Calculated properties

HSE06 run on Li3AgTe in P63/m, no. 176 finished: computed E_g = 0.00 eV
LDA (VWN) run on Rb2InLaS4 in P2/m, no. 10 finished: computed E_g = 1.01 eV
HSE06+D3(BJ) run on GaClBr2 in P1, no. 1 finished: computed E_g = 3.80 eV
HSE12 run on Ta3Hg in Pm-3n, no. 223 finished: computed E_g = 0.00 eV